Simulation summary

Calculations on CsRbS (P4/nmm) with r2SCAN+rVV10 yield a calculated electronic band gap of 2.66 eV.
Calculations on ScGa15As12P4 (R3m, rhombohedral) with r2SCANh yield a calculated electronic band gap of 1.92 eV.
Calculations on Y6Pd2C (C2/m, monoclinic) with HSE yield a calculated electronic band gap of 0.00 eV.
With r2SCAN+rVV10, we obtain for Hg2WO4 (C2/c) a calculated electronic band gap of 2.01 eV.
With r²SCAN, we obtain for In12V3TcO28 (Imm2) a calculated electronic band gap of 0.61 eV.
Calculations on SbSe2 (C2/m) with HSE yield a calculated electronic band gap of 1.07 eV.
Calculations on BaCu8As4 (I4/m, tetragonal) with r²SCAN yield a calculated electronic band gap of 0.00 eV.
Calculations on Al2(CN2)3 (R-3c, rhombohedral) with HSE yield a calculated electronic band gap of 4.19 eV.
Calculations on Sc2Zr5O13 (R3, rhombohedral) with G0W0 with spin-orbit coupling yield a calculated electronic band gap of 5.87 eV.
Calculations on YSc5N6 (C2/m, monoclinic) with HSE yield a calculated electronic band gap of 0.95 eV.
Calculations on LuSc(BO3)2 (R-3) with HSE yield a calculated electronic band gap of 6.59 eV.
With HSE, we obtain for La2SnTe (I41/amd, tetragonal) a calculated electronic band gap of 0.00 eV.
With r2SCAN+U, we obtain for Ba3Cr4Sb(PO4)8 (P1) a calculated electronic band gap of 0.21 eV.
Calculations on AlGeTe3 (P-31m) with HSE yield a calculated electronic band gap of 1.80 eV.
Calculations on BaMg2O3 (C2/m, monoclinic) with HSE yield a calculated electronic band gap of 3.92 eV.
With r2SCAN+rVV10, we obtain for Ag2TeSe3 (Cc, monoclinic) a calculated electronic band gap of 0.00 eV.